First-principles data

Q: What does scalar-relativistic MP2 give for the hydrogen–platinum neutral-atom pair in isolation (energies in the center-of-mass system, classical scattering by the repulsive branch of the lowest state identified) (remark: not checked against measurements)?
A: The transport cross section at 100 eV is 1.16 Å², the transport cross section at 300 eV is 0.591 Å², the transport cross section at 1000 eV is 0.232 Å² and the transport cross section at 3000 eV is 0.0859 Å².

Task: estimate the r2SCAN-D4//ωB97X-D3(BJ) result for the vapor-phase ligand metathesis of RhCl(PF₃)₂ with BH₃ giving RhH(PF₃)₂ and BH₂Cl (remark: not checked against measurements).
Answer: ΔH_rxn at 298 K 4.4 kJ/mol

Task: estimate the optB88-vdW//rev-vdW-DF2 result for the reaction Cu(acac)2* → Cu(CH3C(O)CHC(CH2)O)(acac)* + H* on Al-terminated θ-CuAl2(001) precovered with 21.9 Cu per nm² (1.83 nm² cell, acac: acetylacetonate) (remark: the same calculation in rev-vdW-DF2 missed its lab check on clean surfaces' barriers; counts from the reactant's rearranged layer; the top may be too high, as its layer is in a higher form than the reactant's; the layer is metastable).
Answer: TS energy vs. gas-phase reactant -2.58 eV

Q: What does HSE06 on r2SCAN geometries give for an In atom (bonded to 4 O and 1 H; to 5 O without the defect; 2.45 Å from the defect) at an O vacancy holding two H (charge 0; as two H on metals; the missing O was bonded to 4 In; nearest metals In at 2.1 Å, In at 2.3 Å, In at 2.3 Å, In at 2.5 Å and Zn at 3.5 Å) in InGaZnO₄ in a low-density amorphous state at 5.53 g/cm³ (remark: such values missed their lab check, which had only other elements; a learned potential made the glass; the structure isn't a minimum in HSE06; the sign means little, as η is near 1)?
A: The quadrupole coupling constant C_Q of ¹¹⁵In is -225 MHz.

Task: estimate the scalar-relativistic LDA result for the aluminum–lead neutral-atom pair in isolation (lowest-energy state found, zero impact parameter, as a function of c.m. collision energy) (remark: not checked against measurements; lacks spin-orbit coupling, which matters here).
Answer: classical turning point at 1 eV 1.914 Å, classical turning point at 3 eV 1.805 Å, classical turning point at 10 eV 1.597 Å, classical turning point at 30 eV 1.346 Å and classical turning point at 100 eV 1.062 Å

Task: estimate the optB88-vdW//r2SCAN+rVV10 result for the reaction N-H* + HfCp(NMe2)3 → N-Hf(C5H5)(NMe2)2* + HNMe2 (HfCp(NMe2)3 = (cyclopentadienyl)tris(dimethylamido)hafnium) on amorphous Si₃N₄ surface with 4.3 F atoms and 4.3 NH groups per nm² (1.16 nm² supercell) (remark: r2SCAN+rVV10 missed its lab check on barriers; crowded by its periodic images; its edge-sharing tetrahedra may be unusually reactive; one patch of a glass that a learned potential made; other bonds change too; the adsorbed molecule has a nearly broken bond; the slab has a lower form).
Answer: ETS − EIS, with the adsorbed state as initial state (IS) 0.68 eV

Q: What does RPBE give for TaPd₂ (Immm) (remark: not checked against measurements)?
A: The combined area of the spin-up and spin-down Fermi surfaces is 31.0 Å⁻², the ⟨vF⟩ is 5.50 ×10⁵ m/s and the g(EF), electronic density of states per atom at the Fermi level is 0.634 states/(eV atom).

Task: estimate the scalar-relativistic LDA result for the phosphorus–titanium neutral-atom pair in isolation (lowest-energy state found, zero impact parameter, as a function of c.m. collision energy) (remark: not checked against measurements).
Answer: classical turning point at 1000 eV 0.4458 Å and classical turning point at 3000 eV 0.2913 Å

Q: What does transition-state theory on optB88-vdW//r2SCAN+rVV10 give for trimethylaluminium adsorbed on a full inhibitor layer of (dimethylamino)trimethylsilane (bound by SiMe3(NMe2) → SiC5H14N* + ½ H2; 2.0 per nm²) on clean tungsten (110) surface (1.48 nm² supercell) (remark: not checked against measurements; with estimated vibrations)?
A: The activation energy of non-dissociative desorption at 250 °C (Arrhenius) is 0.46 eV, the decadic logarithm of the molecular desorption rate constant in s⁻¹ at 150 °C is 10.4, the decadic logarithm of the molecular desorption rate constant in s⁻¹ at 250 °C is 11.5 and the decadic logarithm of the molecular desorption rate constant in s⁻¹ at 350 °C is 12.2.

Task: estimate the r²SCAN result for Sr-Si co-doped wurtzite AlN with 12.5% Sr and 12.5% Si on the cation sites (σ = 0, single SQS configuration, Al₃₆Sr₆Si₆N₄₈) (remark: the same calculation in r2SCAN+rVV10 missed its lab check).
Answer: square of the thickness-mode electromechanical coupling factor kt 3.3 %

Q: What does r2SCAN+rVV10 give for BuPO3H2 adsorbed on Si(100)-(2×1), with one H on each dimer atom (non-dissociative adsorption, θ = 0.42 nm⁻²)?
A: The Bader charge on the adsorbate (net, positive for electron loss) is -0.05 e and the ΔE_vac on adsorption is -0.17 eV.

Q: What does scalar-relativistic LDA give for the scandium–rubidium neutral-atom pair in isolation (lowest-energy state found, zero impact parameter, as a function of c.m. collision energy) (remark: not checked against measurements)?
A: The classical turning point at 1 eV is 2.218 Å, the classical turning point at 3 eV is 1.980 Å, the classical turning point at 10 eV is 1.682 Å, the classical turning point at 30 eV is 1.392 Å, the classical turning point at 100 eV is 1.072 Å and the classical turning point at 300 eV is 0.810 Å.